Computed values

Q: What does r²SCAN on r²SCAN+rVV10 geometries give for a surface Al atom (bonded to 4 O; 2.2 Å below the adsorbate-free surface's top heavy atom) beside intact adsorbed pyridine on bare non-crystalline Al2O3 (coverage 0.90 per nm²) (remark: one small patch, and a learned potential made the glass; a bond of the surface opens)?
A: The Bader charge of Al (ground state) is 2.47 e and the Bader charge of Al (with the core hole, counting its charge) is 2.94 e.

Task: estimate the r2SCAN meta-GGA result for a Ga_Al-S_N pair in AlN (charge +1, atom: Al with 3 N at 1.85 Å and 1 S at 2.26 Å, 2.3 Å from the defect).
Answer: Bader charge of Al (ground state) 2.40 e and change in the Bader charge of Al (from the perfect crystal) -0.01 e